DFT results

Q: What does r2SCAN meta-GGA give for Sn₈NiCa₂ [No. 123]?
A: The volume is 24.9 Å^3/atom.